TiNiBe4 in Cmmm, #65 / r2SCAN / total magnetic moment per atom: 0.0 Bohr magnetons per atom